Task: estimate the r²SCAN result for orthorhombic B<sub>3</sub>PS<sub>3</sub> (space group C222<sub>1</sub>).
Answer: magnetic moment per atom 0.0 μB/atom